DFT results

crystal & symmetry & system & functional & remark & result & observed \\
\hline
LaAgF4 & P4/mmm & - & HSEsol & - & heat of formation -3.2 eV per atom & - \\
rhombohedral LaGdO$_2$ & R$\bar{3}$m, no. 166 & (0001) facet & DFT (r2SCAN) & - & γ$_{surf}$ 1.1 J/m² & - \\
ZrCuSiAs-type LaMnAsO & - & (101) facet & DFT (r2SCAN) & - & γ$_{surf}$ 1.0 J/m² & - \\
tetragonal silver thiogallate & - & temperature: 300 & DFT-PBEsol & - & c-axis lattice thermal conductivity at 300 K (BTE, PBEsol) 1.24 W/m·K & thermal conductivity = 1.4 W/(m K) (along c, 293 K) \\
orthorhombic ZrSnSe$_4$ & Imm2, no. 44 & (013) facet & r2SCAN+rVV10 & - & γ$_{surf}$ 0.3 J/m² & - \\
AgHg2GaS4 & I-42m & - & DFT (r2SCAN) & - & heat of formation -0.4 eV per atom & - \\
tetragonal HfCuSiAs & P4/nmm, no. 129 & (102) facet & DFT-PBEsol & - & work function φ 4.2 eV & - \\
rhombohedral ordered CdTe$_{0.8}$S$_{0.2}$ & R3m, no. 160 & - & Boltzmann equation in r2SCAN+rVV10 & - & wave-like tunneling fraction of the lattice thermal conductivity at 300 K from the Boltzmann transport equation with r2SCAN 3.54 %; ratio of largest to smallest principal lattice thermal conductivity at 300 K from the phonon Boltzmann equation at the r²SCAN level 1.11; worst-direction phonon thermal conductivity k$_{ph}$ at 300 K (Boltzmann transport, r2SCAN) 2.91 W/m·K; mean relative phonon linewidth at 300 K (BTE, r2SCAN) 3.32 %; direction-averaged lattice contribution to the thermal conductivity at 300 K from Boltzmann transport theory at the r2SCAN level 3.13 W/m·K & - \\
tetragonal Pt$_2$CuAl & P4/mmm, no. 123 & - & DFT (r2SCAN) & - & root mean square Fermi velocity 7.42 10⁵ m/s; unscreened plasma frequency along a 3.79 eV; plasma frequency along the b axis 3.79 eV; unscreened plasma frequency along c 5.18 eV & - \\
orthorhombic dicobalt nitride & Pnnm, no. 58 & - & DFT (r2SCAN) & - & density 7.97 g/cm^3; ΔE vs. competing phases 197 meV/atom; E$_{coh}$ 4.56 eV per atom; density of states at the Fermi energy 0.30 per eV per atom & density = 7.66 g/cm³ (X-ray density) \\
Y3NiSn2 & Pnma & (201) surface & r2SCAN+rVV10 & - & work function φ 3.8 eV & - \\
orthorhombic Cd$_2$ZnSe$_3$ & Imm2, no. 44 & - & at 0 K, r2SCAN & - & maximum r$_{ij}$^S 4.31 pm/V; n³r^S/ε in the optimum orientation (ε ∥ applied field) 7.23 pm/V; maximum n³r (clamped) 72.4 pm/V & - \\
rhombohedral La$_3$Pt$_2$ & R$\bar{3}$, no. 148 & - & DFT (r2SCAN) & - & ħω_p (r²SCAN) 2.18 eV; electrical resistivity of a square nanowire 8 nm wide at 300 K (r2SCAN) 242.0 μΩ-cm; Ziman resistivity ρ$_e$-ph at T = 77 K (r²SCAN) 49.68 μΩ-cm; τ$_{Drude}$ (300 K, r2SCAN) 4.7 fs; temperature coefficient of the phonon-limited resistivity at 300 K in r2SCAN 0.339 % per K; ρ$_{max}$/ρ$_{min}$ over crystal directions 1.04 & - \\
tetragonal In$_2$GeSe & I$\bar{4}$2d, no. 122 & - & Boltzmann equation in r2SCAN & - & wave-like tunneling fraction of the lattice thermal conductivity at 300 K from the Boltzmann transport equation with r2SCAN 1.88 %; ratio of largest to smallest principal lattice thermal conductivity at 300 K from the phonon Boltzmann equation at the r²SCAN level 1.03; worst-direction phonon thermal conductivity k$_{ph}$ at 300 K (Boltzmann transport, r2SCAN) 5.99 W/m·K; mean relative phonon linewidth at 300 K (r2SCAN) 1.5 %; direction-averaged lattice contribution to the thermal conductivity at 300 K from Boltzmann transport theory at the r2SCAN level 6.11 W/m·K & - \\
MgPd7Au4 & P-1 & - & DFT-PBEsol & - & net magnetic moment μ 0.0 μ_B/atom & - \\
orthorhombic ordered Ta$_{0.25}$Nb$_{0.75}$C & Cmmm, no. 65 & (010) facet & DFT (r2SCAN) & - & γ$_{surf}$ 1.5 J/m² & - \\
hexagonal MnPdAs & P$\bar{6}$2m, no. 189 & - & Meep, on r2SCAN & - & wire-grid polarizer extinction ratio at 193 nm 22.7 dB; wire-grid polarizer transmittance at 193 nm 28 % & - \\
NiCr2Te4 & Fd-3m & (110) surface & DFT (r2SCAN) & - & γ$_{surf}$ 0.6 J/m² & - \\
zinc blende Ge$_{0.5}$Si$_{0.5}$ & F$\bar{4}$3m, no. 216 & - & hybrid DFT (HSE06) & - & heat of formation 0.0 eV per atom & - \\
monoclinic NaAg$_2$GaF$_6$ & P2$_1$/c, no. 14 & - & r2SCAN0 & - & high-frequency dielectric constant 2.32; min ω$_{opt}$(Γ) 46 cm-1; frequency of the highest optical mode at the Γ point (LO–TO splitting included) 556 cm-1 & - \\
hexagonal NaHgIn & P$\bar{6}$m2, no. 187 & - & r2SCAN, with independent particles & - & imaginary part of the film's refractive index at 365 nm 3.01; film n at 365 nm 1.35 & - \\
monoclinic CuO & C2/c & - & r2SCAN+U & - & site magnetic moment (max.) 0.64 μB; magnetization 0.00 T & ordered moment = 0.65 μB (for Cu) \\
Fe2Ni & Cmcm & (111) surface & DFT (r2SCAN) & - & γ$_{surf}$ 2.5 J/m² & - \\
TiGaAl2 & P4/mmm & - & DFT (r2SCAN) & - & net magnetic moment μ 0.0 μ_B/atom & - \\
tetragonal In$_2$MoO$_6$ & P4$_2$/mnm, no. 136 & - & r2SCAN+rVV10 & - & calculated band gap 1.3 eV & - \\
monoclinic bismuth arsenate & P2$_1$/c, no. 14 & - & hybrid DFT (HSE06) & - & calculated smallest direct band-gap energy E$_g$,dir 4.97 eV; density 7.04 g/cm^3; ΔE vs. competing phases 10 meV/atom & density = 7.14 g/cm³ (monoclinic, 298 K) \\
orthorhombic La$_2$GeSi$_2$ & Cmcm, no. 63 & - & r2SCAN, for the best-conducting or the mean polarisation & above a zero of ε1 at 2.42 eV that is too damped to count & lowest plasmon energy for the electric field along the most conductive direction or averaged over directions 13.62 eV & - \\
HoS & Fm-3m & - & linear response in PBEsol & - & electron-phonon coupling strength 0.61 & - \\
tetragonal CuZn$_2$GaTe$_4$ & I$\bar{4}$2m, no. 121 & - & r2SCAN, of the electrons alone, at long wavelengths & - & birefringence 0.023; refractive index 3.061 & - \\
pyrochlore cadmium pyrotantalate & - & element: Cd & r2SCAN, harmonic & - & lowest zone-centre optical mode frequency calculated with r2SCAN (negative if imaginary) 42 cm-1; max. phonon frequency at q = 0 (r2SCAN, without NAC) 921 cm-1; lowest wavenumber of the cell-doubling phonons calculated with r2SCAN (negative if imaginary) 33 cm-1; frequency of the leading phonon instability in r²SCAN (negative, 0 if no mode is unstable) 0 cm-1; maximum phonon wavenumber at the r2SCAN level 927 cm-1; mean vibrational frequency from the r²SCAN functional 316 cm-1 & - \\
monoclinic Tl$_4$SiS$_4$ & Cc, no. 9 & - & hybrid DFT (HSE06) & - & calculated smallest direct band-gap energy E$_g$,dir 2.70 eV & - \\
orthorhombic ordered Hf$_{0.125}$Zr$_{0.875}$ & Immm, no. 71 & (010) facet & DFT (r2SCAN) & - & γ$_{surf}$ 1.8 J/m² & - \\